First-principles data

| Compound | Space group | System | Functional | Remark | Result | experimental value |
|---|---|---|---|---|---|---|
| rhombohedral Ge5Sn3 | No. 160 | - | rev-vdW-DF2 | - | mean density of states in a window of roughly ±0.2 eV centred on EF 0.081 states/eV per atom | - |
| Nb2TiC3 | Immm | - | LDA | doubtful: it includes the strain energy of another functional's geometry | enthalpy of formation -0.76 eV/atom | - |
| SiO2 | P21/c | -2.4% biaxial strain in the (001) plane, other dimensions held | r²SCAN | - | static relative permittivity 4.0 | unstrained SiO2 (amorphous, fused silica): static permittivity = 3.75 (293 K) |
| monoclinic Tl7Sn3 | No. 12 | - | HSEsol | - | mean density of states in a window of roughly ±0.2 eV centred on EF 0.375 states/eV per atom | - |